Calculated properties

## Sr3EuRhO6 (space group R-3c, No. 167)
PBEsol with Hubbard-I f levels results
theoretical gap in the Hubbard-I limit, where it is zero or a 4f level sets it: 1.9 eV

## NpCu4Al8 (space group I4/mmm, No. 139)
PBEsol with Hubbard-I f levels results
theoretical gap in the Hubbard-I limit, where it is zero or a 4f level sets it: 0.0 eV